Relaxed structures from a DFT study of interstitial O in amorphous Ga-Zn oxide (Ga:Zn = 5:1)

They can include metastable forms and reference structures, such as a clean host or a free molecule. Learned potentials proposed many of the starting structures, and made any amorphous part.

A periodic cell (Ga60O103Zn12, charge -2), relaxed in HSE06:
175
Lattice="12.8269 0 0 0 12.8269 0 0 0 12.8269" pbc="T T T"
O 5.398 6.062 0.117
Ga 5.112 12.771 0.201
Ga 1.487 4.046 0.292
O 2.38 8.906 0.287
O 8.01 5.194 0.442
O 10.305 8.829 0.522
Ga 8.447 9.195 0.471
O 6.672 2.765 0.693
Ga 3.851 9.905 0.81
Ga 6.207 4.57 0.918
O 0.045 10.273 0.934
Ga 1.243 11.713 0.895
O 11.264 1.062 1
O 12.456 4.759 0.991
O 12.724 7.49 0.966
Ga 10.964 10.433 1.238
O 3.869 0.783 1.348
Ga 5.757 7.636 1.274
Ga 3.565 2.537 1.401
O 2.15 5.502 1.351
Ga 0.226 1.738 1.524
Ga 1.052 8.832 1.524
O 6.39 12.468 1.469
O 9.133 10.762 1.673
O 7.448 8.269 1.788
O 2.67 11.09 1.813
Zn 7.107 1.366 2.007
O 1.837 2.84 2.05
O 4.572 3.965 2.107
Ga 0.559 6.159 2.055
Ga 8.57 4.767 2.152
O 0.736 0.064 2.288
O 4.957 9.517 2.251
Ga 11.296 4.331 2.397
O 9.644 3.301 2.525
Ga 3.562 5.561 2.498
O 10.031 5.84 2.483
Ga 10.41 1.555 2.55
O 4.74 6.899 2.611
O 6.848 4.811 2.727
Zn 5.724 11.25 2.804
O 12.07 2.68 2.864
O 8.795 0.709 2.984
O 1.507 7.722 2.966
O 11.496 10.636 3.034
Ga 8.761 11.697 3.203
Zn 2.961 12.62 3.218
O 12.382 5.546 3.52
Ga 7.753 8.86 3.533
Ga 12.493 12.059 3.626
O 6.824 2.26 3.708
O 7.319 10.662 3.736
Zn 4.729 8.447 3.835
O 11.317 0.58 3.924
Ga 5.594 3.616 3.861
Ga 10.652 6.813 3.92
O 9.456 8.335 3.977
Zn 2.101 3.325 4.058
O 4.432 11.728 4.123
O 2.895 5.265 4.196
O 11.916 8.147 4.196
O 3.975 2.718 4.411
Ga 10.739 9.657 4.481
O 2.141 0.819 4.737
Ga 0.818 7.725 4.689
O 6.53 8.148 4.67
Ga 8.33 1.911 4.764
O 9.61 11.153 4.753
Ga 11.987 2.047 4.907
O 0.435 3.395 5.093
O 0.444 11.427 5.122
O 10.156 2.555 5.317
O 5.554 4.87 5.31
O 3.769 7.761 5.301
O 10.599 5.663 5.411
Ga 3.998 5.932 5.527
Ga 12.438 4.989 5.602
O 8.061 0.361 5.693
O 1.468 9.056 5.802
Ga 4.949 11.798 5.84
Ga 3.487 1.685 5.916
O 0.719 6.414 5.992
Ga 8.318 11.337 6.097
O 7.582 2.981 6.186
Ga 1.114 12.825 6.209
O 11.253 9.74 6.287
O 5.001 0.724 6.352
O 12.314 0.951 6.419
Ga 7.118 8.017 6.393
Ga 3.179 8.992 6.548
Ga 6.889 4.597 6.628
O 7.773 6.26 6.601
O 8.494 9.221 6.623
O 6.542 11.147 6.611
Ga 0.191 10.065 6.692
Zn 6.764 1.264 6.887
O 4.088 10.51 6.864
Ga 9.604 5.931 6.988
Zn 10.77 0.123 7.12
Ga 10.172 3.072 7.094
O 2.441 0.717 7.249
O 11.831 4.04 7.23
O 3.194 3.059 7.318
O 4.067 5.964 7.383
Ga 10.101 8.863 7.45
O 5.781 8.428 7.6
O 0.872 11.476 7.63
O 9.441 11.68 7.572
Zn 1.067 7.255 7.803
O 9.176 4.379 7.876
O 10.463 7.175 7.879
Ga 5.805 10.312 8.123
O 10.013 1.609 8.185
Ga 4.133 4.322 8.16
O 2.88 8.151 8.152
O 0.073 8.881 8.23
O 6.03 4.274 8.277
Ga 4.541 7.498 8.645
O 7.028 0.874 8.718
Ga 2.39 1.806 8.704
Ga 12.679 4.183 8.862
O 0.969 5.659 8.877
O 10.17 9.542 9.222
O 7.328 10.1 9.234
Ga 8.926 10.922 9.167
O 4.902 11.514 9.29
Ga 8.691 1.106 9.367
Ga 1.256 11.559 9.416
O 0.961 2.825 9.513
Zn 5.414 0.504 9.681
Ga 11.941 9.361 9.686
O 3.947 1.812 9.766
O 1.55 0.464 9.875
Zn 9.489 4.104 9.863
O 3.452 4.481 9.901
Ga 6.493 4.961 9.954
O 5.402 6.459 9.985
O 12.359 11.137 10.046
O 11.373 4.275 10.118
O 4.915 8.908 10.167
O 2.268 10.328 10.346
O 9.087 12.343 10.314
O 8.184 5.458 10.355
Ga 2.005 5.557 10.373
O 8.54 2.494 10.574
Ga 4.078 10.528 10.566
Zn 6.865 9.186 10.877
O 11.521 1.068 11
Ga 0.527 1.595 10.954
Ga 4.177 3.135 10.988
O 2.83 7.071 10.988
O 5.954 3.631 11.121
O 12.546 8.42 11.126
Zn 1.696 8.668 11.284
Ga 4.611 7.201 11.531
Ga 11.916 12.137 11.508
O 5.881 0.842 11.612
O 0.813 4.975 11.63
Ga 7.189 2.181 11.848
Ga 11.689 4.698 11.937
Ga 8.681 6.253 11.939
O 7.973 7.931 11.931
O 10.574 6.275 11.97
O 7.747 10.519 12.182
Ga 8.797 11.994 12.188
O 0.713 12.563 12.246
Ga 10.363 1.8 12.33
O 4.325 11.213 12.316
O 10.403 3.557 12.547
Ga 11.489 7.755 12.481
O 10.59 11.441 12.489
O 0.619 2.423 12.62
O 3.252 3.321 12.552
O 8.689 0.945 12.668
O 5.06 8.581 12.687
